First-principles data

HSE predicts that an Y–In defect pair (Y(Hf)–In(Hf)) in monoclinic hafnium(IV) oxide (charge -1, spin 1/2, about C1 symmetry, nucleus: In with 7 O at 2.08 to 2.50 Å, part of the defect, 2.5 Å from the atom with the most spin) (remark: this charge is never the stable one) has a CQ(¹¹⁵In) of 154 MHz, an EFG asymmetry parameter η of 0.41, a ∫(ρ↑ − ρ↓) dV over the atom's Voronoi cell of -0.002 electrons, a net s-electron spin within the atom's projector augmented-wave sphere of -0.005 electrons, an integrated p spin density inside the atomic PAW sphere of -0.004 electrons and a d-orbital spin population in the atom's PAW sphere of 0.004 electrons.